DFT results

* phenakite (Be2SiO4): DFT-r2SCAN one-dimensional r.m.s. amplitude of vibration of beryllium atoms at 0 K 0.057 Å, one-dimensional r.m.s. amplitude of vibration of silicon atoms at 0 K 0.038 Å, one-dimensional r.m.s. amplitude of vibration of oxygen atoms at 0 K 0.050 Å
* Ag2 Hg1 S2 Sn1 Te2 (No. 5): r²SCAN with spin–orbit coupling (remark: The undoped crystal's own electrons and holes change the coefficient by 10 μV/K or more up to 10¹⁸ per cm³ at 300 K, up to 10¹⁹ at 600 K and up to 10²⁰ at 900 K, and the second set's often at heavier doping and lower temperature too. Those values, of which some even have their sign reversed, hang on the gap, and on giving electrons and holes the same relaxation time. r2SCAN usually makes a gap too narrow. HSE06 gives these bands a gap of 0.58 eV) intrinsic Seebeck coefficient at 300 K -223 μV/K, intrinsic Seebeck coefficient at 600 K -128 μV/K, intrinsic Seebeck coefficient at 900 K -103 μV/K
* Ga1 Pt1 (No. 198): HSE06 with spin–orbit coupling σ/τ (undoped, 300 K) 190 ×10¹⁸ per Ω m s, σ/τ (undoped, 600 K) 190 ×10¹⁸ per Ω m s, σ/τ (undoped, 900 K) 200 ×10¹⁸ per Ω m s
* Ba2 Lu2 O5 (No. 46): DFT-r2SCAN optical permittivity ε_opt 3.79, vibrational part of the static dielectric constant 11.9, RI 1.95, birefringence 0.010, sub-bandgap reflectance 0.103, electronic contribution to the polarizability 18.4 Å³ per formula unit
* Ba3 Ir2 O9 (No. 167): DFT-r2SCAN net spin moment 0.0 μB/atom
* Hf2 In1 Pt2 Sb1 (No. 122): r²SCAN with spin–orbit coupling (remark: The undoped crystal's own electrons and holes change the coefficient by 10 μV/K or more up to 10¹⁸ per cm³ at 900 K, and the second set's often at heavier doping and lower temperature too. Those values hang on the gap, and on giving electrons and holes the same relaxation time. HSE06 gives these bands a gap of 1.10 eV) undoped thermopower at 600 K with ∇T along a 28 μV/K, undoped thermopower at 900 K with ∇T along a -24 μV/K, intrinsic Seebeck coefficient along the c axis at 600 K -48 μV/K, intrinsic Seebeck coefficient along the c axis at 900 K -43 μV/K
* O9 Rb2 Si3 Ti1 (No. 176), at 300 kelvin: DFT-r2SCAN 3rd-order/2nd-order force ratio in percent for thermal displacements with classical statistics 14, Γ_4ph as a percentage of Γ_total for heat-carrying phonons 15, percent of lattice heat conduction due to interband phonon tunneling 22
* Ti3NbN4 (Pm-3m), at 300 K: DFT-r2SCAN 3rd-order/2nd-order force ratio in percent for thermal displacements with classical statistics 13, Γ_4ph as a percentage of Γ_total for heat-carrying phonons 33, percent of lattice heat conduction due to interband phonon tunneling 2